Computed values

| Crystal | Symmetry | Theory | Cell volume per atom [Å^3/atom] |
|---|---|---|---|
| gallium aluminum antimonide GaAlSb<sub>2</sub> | No. 122 | HSE06 | 29.1 |